Computed values

formula & symmetry & theory & result \\
\hline
NbTe2H & R3m & r2SCAN+D3(BJ) & computed band gap 1.15 eV \\
AgIn2PSe2 & I-4m2 & r2SCAN meta-GGA & hole mass (harmonic mean over directions) 0.143 m_e \\